ordered Sn0.5Ge0.5Sb [R3m, No. 160], selenium atom occupying an antimony lattice site (next to 1 Ge and 3 Sn), 12.5% Se substitution / GGA-PBE / density of states within about 0.4 eV of the Fermi energy 0.385 states/eV per atom